| Formula | Symmetry | Method | Formation enthalpy [eV atom⁻¹] |
|---|---|---|---|
| AlZn₂Pt | P6₃/mmc, hexagonal | PBEsol | -0.51 |